HCN adsorbed on Hf/N-terminated HfN(100); r²SCAN+rVV10//rev-vdW-DF2 (remark: the same calculation in rev-vdW-DF2 missed its lab check; the program warned about an electronic state); adsorption energy E_ads (negative = bound) -2.22 eV; energy of formation from CH4(g), NH3(g) and H2(g) 1.37 eV
*CH3N(C)CHCN(CH)CH3 → *CH3N(C)CHCN(C)CH3 + *H over Co(0001); rev-vdW-DF2 (remark: not checked against measurements); reaction energy E_rxn, non-interacting separate adsorbates -0.31 eV
c-Si, substitutional In dopant, charge 0, spin 1/2, about Cs symmetry, nucleus: Si with 4 Si at 2.35 to 2.36 Å, 6.14 Å from the atom with the most spin, mean of 2 alike; r²SCAN on HSE06 geometries (remark: the cell is far too small for this state; the isotropic part lacks core polarization); Si-29 contact hyperfine constant -4.37 MHz; b(²⁹Si) (A∥ = a + 2b) -2.95 MHz
amorphous ternary oxide containing indium and gallium in a mole ratio of 1 to 5, O atom (bonded to 3 Ga at 1.82 to 2.32 Å), pristine, quenched model 2; LAK on r²SCAN geometries (remark: such values missed their lab check; a learned potential made the glass); ¹⁷O NMR quadrupolar coupling parameter C_Q 4.71 MHz